DFT results

compound	space group	case	functional	highest spin magnetic moment among all atomic sites [μ_B]	N(E) within ~0.4 eV of EF [states/eV per atom]	spin polarization P close to the Fermi level [%]
MnPdP	Pmmn	spins parallel	DFT-PBEsol	1.806	0.520	-37.94